formula & symmetry & case & functional & remark & top zone-centre optical mode [1/cm] \\
\hline
C54 RuAl$_{2}$ & - & - & PET-MAD-S 1.6 (machine-learned potential) & without LO-TO splitting & 466 \\
GaBNP & P3m1 & at 5 GPa & PET-OMAD-S+D3(BJ) (machine-learned potential) & without LO-TO splitting & 908 \\